Formula  Space group  Case  Functional  Remark  Result
Cs2HfBr2Cl3I  Fmm2  -  LDA  -  calculated Eg 2.59 eV
TiPt2  Immm, #71  (010)-oriented surface, 11.3 Å film  HSE03+SOC  -  work function Φ 4.58 eV
YInI6  C2, #5  freestanding sheet, 3 layers  optB86b-vdW  -  IP 6.52 eV
VNbCSn  P-6m2, #187  Vac_V^{×}, 32-atom cell  rev-vdW-DF2  -  density of states within about 0.4 eV of the Fermi energy 0.637 states/eV per atom
Ti5ZnGa2  C2/m, #12  Hg_Zn, 1 in 4  PBEsol  -  energy of substitution 0.01 eV
InAl4Sb5  I-4  (100) surface, 4.9 Å film  r2SCAN  -  EA 4.61 eV
HCuTlSeO5  P21/m, #11  Pb_Tl, 1 in 4  rVV10  not the ground state; doubtful  calculated max. energy gap near EF 0.446 eV
TiMo2TaSi4  Pmm2  neutral Si vacancy (next to 2 Mo, 6 Si, 2 Ta and 2 Ti), 32-atom cell, from the pure elements  HSE06  doubtful: it includes the strain energy of another functional's geometry  energy of formation 2.13 eV
Al4B3P3As4  R3m, #160  -  r2SCAN  -  lattice constant a 3.674 Å; c lattice constant 64.67 Å
Zr2I2BrCl  P1, #1  -  r2SCAN+D3(BJ)-ATM  -  hole effective mass (harmonic mean over directions) 1.084 m0; energy of mixing ΔE_mix (reference states: ZrICl and ZrIBr, both in space group Cm) 1.760 meV atom⁻¹
MgSc2Ir  P4/mmm  (110) surface, 8.8 Å film  HSE06  -  calculated Eg 0.00 eV
Li8O2Br3Cl  Amm2  -  HSE06  -  mass per unit volume 2.946 g/cm^3; average nearest-neighbor distance ⟨dNN⟩ 2.141 Å; lattice constant a 5.481 Å; lattice parameter b 5.480 Å; c lattice constant 13.61 Å; average distance d_avg from Br to the 9 nearest atoms 2.812 Å
HfTiAg10  I4/mmm  -  SevenNet-0 (machine-learned potential)  -  enthalpy of formation 0.03 eV per atom
Zr3InC  Pm-3m, #221  Nb_Zr, 8.33% Nb  HSE06  doubtful: the cells may differ in a second way, such as a distortion that only some of them made, so their differences needn't come from the stated change  density of states within about 0.4 eV of the Fermi energy 0.418 states/eV per atom
SnGeSi10  P3m1, #156  C_Si (site 9 of 10), 1 in 40  r2SCAN  -  lattice constant a 3.892 Å; c lattice constant 19.15 Å; average bond length at the dopant site (4 nearest neighbors) 2.081 Å; relative change in mean atomic volume -2.334 %
Mg2FeO4  Fddd, #70  V_Mg^{×}, 28-atom cell  r2SCAN  -  mean outward relaxation of the nearest neighbours around the defect 0.151 Å; maximum displacement of a host atom from its unrelaxed position 0.209 Å
Sn3Pb5S2Se4Te2  I4/mmm  -  PET-MAD-S 1.6 (machine-learned potential)  -  enthalpy of formation -0.51 eV per atom
stillwellite-type strontium borophosphate  -  -  MACE-MPA-0 (machine-learned potential)  -  enthalpy of formation -2.86 eV per atom
Sr2Rh3Sb4  Fmmm, #69  -  HSE06  doubtful: it includes the strain energy of another functional's geometry  enthalpy of formation -0.77 eV per atom
Bi6O8ICl  I4/mmm, #139  -  HSE06  doubtful: the cells may differ in a second way, such as a distortion that only some of them made, so their differences needn't come from the stated change  calculated Eg 2.20 eV
K2TeSe3  P21/c, #14  (001)-oriented surface, 12.5 Å film  HSE06  -  surface energy 0.10 J/m2
Ba2Ag6In  P-3m1, #164  (10-11)-oriented surface, 8.2 Å film  PBEsol  -  work function Φ 3.36 eV
Ba3IrC3N3  P63/m, #176  (0001)-oriented surface, 8.6 Å film  PBEsol  -  surface energy 0.57 J/m2
Y4SnSbSeS  P2/m, #10  -  r2SCAN  -  transverse sound velocity vt of the polycrystalline aggregate 2.783 km/s; Debye characteristic temperature from elastic data 308.5 K
BaAu3In3  Pmmn, #59  -  HSE06  -  calculated Eg 0.00 eV
trimagnesium dibismuthide (Mg3Bi2)  -  (0001)-oriented film, about 14 Å thick, with As for the outermost Bi  HSE06  -  IP 5.74 eV
diniobium pentoxide (Nb2O5)  C2/m, #12  Pt_Nb, 1 in 8  r2SCAN  doubtful: it relaxed to a cell whose proportions differ from the given one's by over 8%  net magnetic moment of the simulation cell (spin only) 1 μ_B; largest local spin magnetic moment μ_spin 0.395 μ_B
BaMgGa  P4/nmm, #129  Si_Ga, 1 in 8  r2SCAN  -  energy of substitution -0.19 eV
Co2Pt2NiAl  -  (110)-oriented film, about 8 Å thick, with Cu for the outermost Al  LDA  -  density of states within about 0.2 eV of the Fermi energy 1.324 states/eV per atom; spin polarization near the Fermi level -50.44 %; largest local spin magnetic moment μ_spin 1.893 μ_B
Cs4AlGa3H8  Cm, #8  -  MACE-MPA-0 (machine-learned potential)  -  volume 23.6 Å^3/atom
BaYIn2  P4/mmm, #123  Y_In^{×}, 32-atom cell  HISS  -  density of states within about 0.4 eV of the Fermi energy 0.573 states/eV per atom
BaNi3P2  C2/m  (100) surface, 6.6 Å film  HSE06  -  calculated Eg 0.00 eV